DFT results

compound; system; theory; remark; result
amorphous oxide of In and Zn in the atomic ratio 1:2; "O atom (bonded to 1 In and 3 Zn; 2.25 Å from the defect) at interstitial H (charge +1; as a hydroxyl; nearest metals Zn at 2.5 Å, Zn at 2.6 Å, Zn at 2.6 Å, Zn at 2.7 Å and Zn at 2.9 Å)"; r²SCAN; "not checked against measurements; a learned potential made the glass; without the cell's charged background, about 0.2 eV higher per unit of positive charge; with the core hole its sign may differ"; "O 1s BE shift (initial state only) vs. mean O BE of the defect-free film 0.17 eV; initial-state O 1s core-level binding energy shift relative to the same atom in the defect-free structure 0.10 eV"
uncharged 180° DW, SnS-type monolayer GeS; at +4% strain along the armchair axis with the other axis held, started between two rows, two walls per 6 cells; r2SCAN+rVV10; "not checked against measurements; the wall may be at a saddle, and functionals differ widely"; "domain wall energy (negative if stripe domains are favored) 169.36 meV/Å; max. polar off-centering between DWs divided by the monodomain value 1.04"